Computed values

crystal, symmetry, case, theory, remark, result
InGaZnO4 (amorphous), -, "Zn atom (bonded to 4 O at 1.90 to 2.25 Å), defect-free, quenched sample 4", HSE06 on r2SCAN geometries, "such values missed their lab check; a learned potential made the glass; the sign means little, as η is near 1", nuclear quadrupole coupling constant C_Q of ⁶⁷Zn -28.0 MHz
Al(CH3)F2(ads) → AlF2(ads) + CH3(ads) on W(110), -, -, rev-vdW-DF2, this method puts whole depositions too far uphill, reaction energy with each species adsorbed separately -0.36 eV
amorphous HfO2 with 6.7×10¹⁴ OH/cm², -, "reaction [C2H5S]* + HfCl4 → Cl* + [C2H5S]HfCl3 at a full inhibitor layer of ethanethiol (bound by EtSH + OH* → C2H5S* + H2O; 3.3 per nm²), less one molecule per cell,, 1.19 nm² cell", r2SCAN+rVV10, "not checked against measurements; from a constrained structure, not a true saddle; one patch of a glass that a learned potential made; the true top may be higher", ΔE‡ relative to the separated reactants -0.98 eV; energy barrier with respect to the adsorbed state 1.10 eV
Mo(CH2CHCHCH)(a) → Mo(a) + CH2CHCHCH(a) on the (110) face of molybdenum, -, -, harmonic transition-state theory on rev-vdW-DF2, this method missed its lab check on barriers, "base-10 logarithm of the forward reaction rate constant in s⁻¹ at 200 °C 5.3; base-10 logarithm of the forward reaction rate constant in s⁻¹ at 300 °C 6.6; base-10 logarithm of the forward reaction rate constant in s⁻¹ at 400 °C 7.5; common logarithm of the rate constant of the back reaction in s⁻¹ per site, at 300 °C and unit coverages 6.2"
diamond cubic Si, Fd-3m, "interstitial Fe next to interstitial H, charge +1, spin 1, about Cs symmetry, nucleus: Si with 4 Si at 2.34 to 2.53 Å and 1 Fe at 2.35 Å, 2.35 Å from the atom with the most spin", DD-PBE0 on HSE06 geometries, -, Voronoi spin population of the atom 0.019 electrons
α-cristobalite SiO2(101) with 4.9 single silanols per nm², -, "band of the Si-O stretch of O bonded to Hf and Si (mixed with the Hf-O stretch of O bonded to Hf and Si; one mode per cell) at the reacting site before the step Hf-O-H* + ZrCl4 → Hf-O-ZrCl3* + HCl (earlier: HfCl4 binds at O-H and loses Cl as HCl, then H2O replaces the grafted group's Cl with OH, releasing HCl (three times)), 1.6 nm² cell", r2SCAN+rVV10, -, avg. bond length (stretching bonds) 1.608 angstrom; Cartesian spring constant between the bonded atoms along the internuclear axis 26.6 eV/Å²; band composition (share of the assigned motion) 49 %
alpha-alumina, -, "W-on-Al substitution, in its lowest form at each charge", r²SCAN, not checked against measurements, (+1/0) thermodynamic transition level above the valence band edge 3.57 eV; pressure coefficient of the (+1/0) charge transition level with respect to the valence band edge 5 meV/GPa; pressure coefficient of E_C − ε(+1/0) 45 meV/GPa
an isolated pair of neutral In and Hf atoms, -, "lowest electronic state found, spin-unrestricted", scalar-relativistic r2SCAN, -, ⟨S²⟩ at 0.4 Å 3.76; ⟨S²⟩ at 0.45 Å 3.76; ⟨S²⟩ at 0.5 Å 3.76; ⟨S²⟩ at 0.6 Å 3.79; ⟨S²⟩ at 0.7 Å 3.77; ⟨S²⟩ at 0.8 Å 3.83
non-crystalline Si3N4 with 4.3 surface NH2 and 4.3 surface NH per square nanometer, -, "reaction N-H* + Ru(EtCp)2 → N-Ru(EtCp)* + EtCpH (Ru(EtCp)2 = bis(ethylcyclopentadienyl)ruthenium), 1.16 nm² cell, gas at 10 Pa", transition-state theory on ωB97M-V//r2SCAN+rVV10, r2SCAN+rVV10 missed its lab check on sticking probabilities; a higher saddle may lie on the way; a lower path may exist; crowded by its periodic images; its edge-sharing tetrahedra may be unusually reactive; one patch of a glass that a learned potential made; the slab has a lower form, "log₁₀ of the net reaction rate per surface site (s⁻¹) at 150 °C, side reactions ignored -24.4; log₁₀ of the net reaction rate per surface site (s⁻¹) at 250 °C, side reactions ignored -20.1; log₁₀ of the net reaction rate per surface site (s⁻¹) at 350 °C, side reactions ignored -17.0; log₁₀ of the net reaction rate per surface site (s⁻¹) at 450 °C, side reactions ignored -14.8"
2H-aluminum nitride, -, "Ge-on-Al substitution, net spin 0 μB at charge +1 and 1 μB at charge 0", HISS, one charge is never the lowest (negative U); such values missed their lab check, "E_opt (vertical), electron photoionization to the conduction band from charge 0 2.41 eV; vertical photoluminescence energy for hole capture at charge 0 4.21 eV"
the reaction CH2CHCH* → CHCHCH* + H* on Si-terminated tetragonal WSi2(112), -, -, rev-vdW-DF2, not checked against measurements, reaction energy with each species adsorbed separately 0.19 eV
bare Ru(0001) slab, -, "trichloro(cyclopentadienyl)hafnium adsorbed on a full inhibitor layer of (dimethylamino)trimethylsilane (bound by SiMe3(NMe2) → SiC5H14N* + ½ H2; 1.9 per nm²), 1.57 nm² cell", optB88-vdW//r2SCAN+rVV10, not checked against measurements; it binds more strongly between the inhibitors, molecular adsorption energy (negative if bound) -0.64 eV
amorphous Ta2O5 with 4.7×10¹⁴ OH/cm², -, "reaction C5H13O3Si* + H* → C5H14O3Si at a full inhibitor layer of trimethoxy(propyl)silane (bound by Si(nPr)(OMe)3 + H* → SiC5H13O2* + CH4O; 1.6 per nm²), 1.27 nm² cell", transition-state theory on rev-vdW-DF2//r2SCAN+rVV10, r2SCAN+rVV10 missed its lab check on layers' densities and losses; a higher saddle may lie on the way; one patch of a glass that a learned potential made; other bonds change too; the slab has a lower form, "Arrhenius E_a,fwd at 250 °C 1.35 eV; log10 of the forward rate constant in s⁻¹ at 250 °C -0.8; common logarithm of the rate coefficient for the reverse process (per second) at 250 °C 4.4"